{"compound": "fully passivated Si(100)-2×1 with one NH₂ on each dimer atom along one side of the row and one H on each along the other", "system": "band of the antisymmetric C-H stretch of CH3 bonded to N (the lower in wavenumber of 2 such; 3 modes per cell) at the reacting site after the step N-H* + Hf(NEtMe)4 → N-Hf(NEtMe)3* + HNEtMe, 1.2 nm² per periodic cell", "method": "r2SCAN+rVV10", "remark": "the product may have lower forms", "ω_harm (lowest mode of the band) [cm⁻¹]": 2966, "harmonic vibrational frequency of the band's highest mode [cm⁻¹]": 2973}
{"compound": "OH-terminated monoclinic HfO₂(001) (7.6 bridging OH nm⁻²)", "system": "band of the bend of OH bonded to two Hf (mixed with the Hf-O stretch of OH bonded to two Hf; the 3rd highest in wavenumber of 3 such; one mode per cell) at the reacting site after the step O-H* + O-MoO2Cl* → (O)2MoO2* + HCl (earlier: MoO2Cl2 binds at O-H and loses Cl as HCl), 1.1 nm² per periodic cell", "method": "r2SCAN+rVV10", "remark": "such values missed their lab check in r2SCAN+rVV10; the product may have lower forms; less sure, as it couples to atoms that were held", "harmonic frequency ω [cm⁻¹]": 496}
{"compound": "splitting of an acac ligand from adsorbed Ru(acac)3, giving adsorbed Ru(acac)2 and co-adsorbed acac, on the ruthenium (0001) surface precovered with 5.7 CO per square nanometre", "system": "1.59 nm² cell, acac: acetylacetonate", "method": "harmonic transition-state theory on optB88-vdW//rev-vdW-DF2", "remark": "the same calculation in rev-vdW-DF2 missed its lab check on clean surfaces' barriers; the path may rise further; only an estimate, as no saddle converged; may be too fast, as any rise to the separated fragments isn't counted", "200 °C forward rate constant, log10(k/s⁻¹)": 1.9, "300 °C forward rate constant, log10(k/s⁻¹)": 3.7, "400 °C forward rate constant, log10(k/s⁻¹)": 5.0}
{"compound": "4H-SiC", "space_group": "P63mc", "system": "Mg on Si's site next to interstitial F, 4H polytype, charge 0, spin 1/2, on the quasi-cubic site of Si, about Cs symmetry, nucleus: Si with 4 C at 1.86 to 1.93 Å and 1 Mg at 2.64 Å, 1.86 Å from the atom with the most spin", "method": "DD-PBE0 on HSE06 geometries", "remark": "the isotropic part lacks core polarization", "isotropic hyperfine constant a(²⁹Si) [MHz]": 25.1, "²⁹Si anisotropic hyperfine parameter b (with A∥ = a + 2b) [MHz]": -1.11}
{"compound": "α-cristobalite SiO₂(101) with a single-silanol density of 4.9 nm⁻²", "system": "reaction Zn-O-H* + Zr(NMe2)4 → Zn-O-Zr(NMe2)3* + HNMe2 (next cycle's ligand exchange; following O-H* + ZnMe2 → O-ZnMe* + CH4 and then O-ZnMe* + H2O → O-Zn(OH)* + CH4; the grafted Zn is bonded to one O and one OH of the surface), A_cell = 1.63 nm²", "method": "transition-state theory on rev-vdW-DF2//r2SCAN+rVV10", "remark": "r2SCAN+rVV10 missed its lab check on barriers; a barrierless path may exist; the products lie above the transition state", "base-10 logarithm of the forward reaction rate constant (s⁻¹) from the adsorbed complex at 100 °C": 10.8, "base-10 logarithm of the forward reaction rate constant (s⁻¹) from the adsorbed complex at 200 °C": 11.2, "base-10 logarithm of the forward reaction rate constant (s⁻¹) from the adsorbed complex at 300 °C": 11.5, "base-10 logarithm of the forward reaction rate constant (s⁻¹) from the adsorbed complex at 400 °C": 11.7}
{"compound": "wurtzite AlN alloyed with Zn and Hf at 16.7% and 16.7% of the cation sites, respectively", "system": "(0001) thin film, in-plane biaxial strain +3%, one Al₃₂Zn₈Hf₈N₄₈ quasirandom supercell, homogeneous ferroelectric switching along the path through the planar h-BN-like configuration", "method": "DFT-LDA", "remark": "not checked against measurements", "activation barrier for ferroelectric switching [meV per formula unit]": 120.3, "energy of the switched state relative to the initial state, with the dopant sites unchanged [meV per formula unit]": -6.8, "P_sp (half the switching charge along c) [μC cm⁻²]": 101.3}
{"compound": "amorphous In-Ga-Zn-O (In:Ga:Zn = 2:1:3)", "system": "O atom (bonded to 1 In and 3 Zn at 1.95 to 2.13 Å), defect-free, melt-quenched sample 6", "method": "HSE06 on r2SCAN geometries", "remark": "such values missed their lab check; a learned potential made the glass", "C_Q(¹⁷O) [MHz]": 2.67}
{"compound": "trinickel silicide (Ni₃Si)", "space_group": "#221", "system": "Hf substitutional on Ni", "method": "DFT (r2SCAN)", "q_Bader(Hf) [e]": 1.53, "local magnetic moment on Hf [μ_B]": 0, "defect relaxation volume [Å³]": 12.7, "closest Hf-Ni contact [Å]": 2.52, "closest Hf-Si contact [Å]": 2.68}
{"compound": "wurtzite aluminium nitride", "space_group": "#186", "system": "S-Be pair (S_N–Be_Al), charge +1, spin 1/2, about Cs symmetry, nucleus: N with 4 Al at 1.89 to 1.90 Å, 2.89 Å from the atom with the most spin, mean of 2 alike", "method": "hybrid DFT (HSE06)", "N_p↑ − N_p↓ in the atom's PAW sphere [electrons]": 0.033}
{"compound": "a Si vacancy near the interface of HfO2/SiO2 on Si(001)", "system": "7.2 Å into the Si from interface 1, the upper (001) face of Si against SiO2, at a site bonded to 4 Si, Fermi level at the VBM of Si, against Si", "method": "hybrid DFT (HSE06)", "remark": "one site in one model; not checked against measurements", "formation energy, charge state -2 [eV]": 5.67}
{"compound": "amorphous In-Ga-Zn oxide (In:Ga:Zn = 1:1:4)", "system": "Zn atom (bonded to 4 O and 1 H; to 4 O without the defect; 1.79 Å from the defect) at an O vacancy with one H 4.2 Å away (charge -1; as H on metal; the missing O was bonded to 1 In and 3 Zn; the metals nearest to the vacant site are Ga at 1.5 Å, In at 1.8 Å, Zn at 2.5 Å, Zn at 2.6 Å and Zn at 3.3 Å)", "method": "DFT (r2SCAN)", "remark": "not checked against measurements; a learned potential made the glass; metals trap two of the electrons, and in HSE06 such forms are almost never as stable as charge +1; without the cell's charged background, about 0.2 eV higher per unit of positive charge; with the core hole its sign may differ", "ΔE_B(Zn 1s, initial state) with respect to the pristine-film Zn average [eV]": -0.04, "change in the atom's initial-state Zn 1s binding energy on introducing the defect [eV]": 0.23}
{"compound": "reaction SiCl₂F₂* → SiCl₂F* + F* on Si-terminated ZrSi₂(021) (axes c < a < b)", "method": "optB88-vdW//rev-vdW-DF2", "remark": "not checked against measurements", "ΔE of reaction with adsorbates at infinite separation [eV]": -0.90}
{"compound": "hydroxylated α-Al₂O₃(0001) surface bearing 15.3 bridging OH per nm²", "system": "reaction O-H* + SiH3Cl → O-SiH3* + HCl (first ligand exchange), A_cell = 1.37 nm²", "method": "transition-state theory on r2SCAN+rVV10", "remark": "this method missed its lab check on barriers", "base-10 logarithm of the forward reaction rate constant (s⁻¹) from the adsorbed complex at 300 °C": 5.8, "base-10 logarithm of the forward reaction rate constant (s⁻¹) from the adsorbed complex at 400 °C": 6.7}
{"compound": "vitreous TiO₂", "system": "reaction Ti-O + CH3OH → Ti-OCH3 + H-O of one molecule with one Ti-O bond, on average for 3 bonds taken as representative", "method": "r2SCAN on r2SCAN+rVV10 geometries", "remark": "the same calculation in r2SCAN+rVV10 missed its lab check on reaction energies; a learned potential made the glass; the search is unsure in glasses with a metal; at some sites the attacked bond doesn't fully break", "E(product) − E(empty glass) − E(free molecule) [eV]": 3.11}
{"compound": "monoclinic gallium sesquioxide", "system": "Gd substitutional on Ga, octahedral Ga position, charge q = 0, defect density 1e20 cm⁻³", "method": "PBEsol (partly with r2SCAN force constants) + T-matrix and Boltzmann transport", "remark": "the same calculation in r2SCAN missed its lab check", "average phonon-defect scattering rate at 1.5 THz due to the mass difference only [ns⁻¹]": 1.1, "average phonon-defect scattering rate at 2 THz due to the mass difference only [ns⁻¹]": 6.0, "average phonon-defect scattering rate at 3 THz due to the mass difference only [ns⁻¹]": 54, "average phonon-defect scattering rate at 4 THz due to the mass difference only [ns⁻¹]": 45, "average phonon-defect scattering rate at 6 THz due to the mass difference only [ns⁻¹]": 19}
{"compound": "amorphous indium zinc oxide with an atomic In:Zn ratio of 1:1", "system": "O atom (bonded to 3 In and 1 Zn; 2.80 Å from the defect) at interstitial H (charge +1; as a hydroxyl; nearest metals Zn at 2.3 Å, Zn at 2.3 Å, Zn at 2.6 Å, In at 2.6 Å and In at 2.8 Å)", "method": "LAK on r2SCAN geometries", "remark": "such values missed their lab check; a learned potential made the glass", "C_Q(¹⁷O) [MHz]": -3.22}
{"compound": "Bi2Te3", "space_group": "R-3m", "system": "cleavage on the (0001) plane, tetradymite structure", "method": "r2SCAN+rVV10", "remark": "this method missed its lab check; leaves out plastic flow and lattice trapping", "minimum Griffith mode-I fracture toughness over crack-front directions [MPa m^0.5]": 0.101, "mode I critical stress intensity factor from the Griffith criterion, maximized over crack-front directions [MPa m^0.5]": 0.102}
{"compound": "wurtzite zinc monoxide", "system": "vacancy-Ag pair (Vac_O–Ag_Zn), lowest formation energy configuration for each q", "method": "hybrid DFT (HSE06)", "remark": "not checked against measurements", "P_min (q = +1, E_F at VBM), lowest principal value of the elastic dipole tensor P_ij (P > 0 for expansion) [eV]": 10.3, "middle eigenvalue of the elastic dipole tensor, charge state +1, E_F at the valence band maximum (positive for lattice expansion) [eV]": 12.4, "P_1 in the +1 charge state for E_F = E_v (elastic dipole principal values ordered P_1 ≥ P_2 ≥ P_3, positive for dilatation of the crystal) [eV]": 13.1}
{"compound": "zinc-blende aluminum monophosphide", "system": "B interstitial, 1×10²⁰ cm⁻³ of defects in the +1 charge state, neglecting phonon-carrier scattering", "method": "r2SCAN + T-matrix and Boltzmann transport", "remark": "this method missed its lab check on dopants that give free carriers; the defect's scattering is probably a little low", "average phonon-defect scattering rate at 1 THz [ns⁻¹]": 0.33, "average phonon-defect scattering rate at 1.5 THz [ns⁻¹]": 2.5, "average phonon-defect scattering rate at 2 THz [ns⁻¹]": 16, "average phonon-defect scattering rate at 3 THz [ns⁻¹]": 220, "average phonon-defect scattering rate at 4 THz [ns⁻¹]": 98, "average phonon-defect scattering rate at 6 THz [ns⁻¹]": 77}
{"compound": "moly disilicide (MoSi₂)", "space_group": "#139", "system": "vacancy-mediated vanadium diffusion, substitutional on the Mo site, paired with V_Mo", "method": "DFT (r2SCAN)", "remark": "not checked against measurements; an upper bound; activation energies built on it missed their lab check", "migration barrier within the (001) plane [eV]": 6.32, "upper bound on the migration barrier for three-dimensional diffusion [eV]": 8.41, "highest saddle-point energy for solute jumps, relative to the most stable solute–vacancy pair [eV]": 5.62}
{"compound": "amorphous In-Zn oxide (In:Zn = 1:2)", "system": "O atom (bonded to 4 Zn; to 1 In and 4 Zn without the defect; 2.63 Å from the defect) at an O vacancy holding one H (charge -1; as H on metal; the missing O was bonded to 3 Zn; nearest metals Zn at 1.7 Å, Zn at 1.7 Å, Zn at 2.8 Å, Zn at 3.1 Å and In at 3.1 Å)", "method": "DFT (r2SCAN)", "remark": "such values missed their lab check; a learned potential made the glass; it may ionize in a larger cell; metals trap two of the electrons, and in HSE06 such forms are almost never as stable as charge +1; includes a lasting rearrangement of the glass; the sign means little, as η is near 1", "C_Q(¹⁷O) [MHz]": -2.09, "asymmetry parameter of the nuclear quadrupole interaction": 1}
{"compound": "(110) surface of tungsten, initially bare, with 1.2 hydrogen atoms added per square nanometer", "system": "recoil ejection of H from the surface, 3.276 eV primary knock-on atom H in the topmost position, 3 H–W bonds to the slab, directed along the normal toward vacuum, 0.85 nm² cell, 0 K, one simulation", "method": "r2SCAN molecular dynamics", "kinetic energy of the hydrogen atom's motion normal to the surface at 2.21 fs into the trajectory [eV]": 2.74, "kinetic energy of the hydrogen atom's motion normal to the surface at 4.79 fs into the trajectory [eV]": 1.70, "kinetic energy of the hydrogen atom's motion normal to the surface at 8.27 fs into the trajectory [eV]": 0.75, "kinetic energy of the hydrogen atom's motion normal to the surface at 12.52 fs into the trajectory [eV]": 0.37, "kinetic energy of the hydrogen atom's motion normal to the surface at 19.65 fs into the trajectory [eV]": 0.18}
{"compound": "tetragonal SrTiO₃(001) with TiO₂ termination, initially bare, after uptake of 5.0 HBr/nm²", "system": "reaction HBr(g) → HBr(surface, split or whole), 1.21 nm² slab cell", "method": "r2SCAN+rVV10", "remark": "not checked against measurements; a rebuilt layer, which a real surface needn't reach", "mean ΔE_rxn from zero up to this coverage [eV]": -1.77, "average reaction energy from 2.5 per nm² to this coverage [eV]": -1.63}
{"compound": "zinc-blende ZnS", "space_group": "F-43m", "system": "S on Zn's site, charge +2", "method": "DFT (r2SCAN)", "atoms-in-molecules (AIM) charge of one sulfur atom 0.8 Å from the defect's center [e]": -0.05, "atoms-in-molecules (AIM) charge of one sulfur atom 1.5 Å from the defect's center [e]": 0.08, "atoms-in-molecules (AIM) charge of one sulfur atom 2.9 Å from the defect's center [e]": -0.53, "Bader charge of one S atom 3.1 Å from the defect center (lower value of the 2 types at that distance) [e]": -0.80, "q_Bader(S) for one atom 3.1 Å from the defect center (higher of 2 distinct values at this distance) [e]": -0.71, "avg. Bader charge (2 Zn sites, 3.6 Å from defect center) [e]": 0.92}